Computed values

PW91+SOC run on BaSi2 in P6/mmm finished: density of states within about 0.2 eV of the Fermi level = 0.591 states/eV per atom
PBE0@PBE run on germanium difluoride in Pnma, orthorhombic, (001) in-plane biaxial strain of -1.5% finished: calculated smallest direct gap = 6.330 eV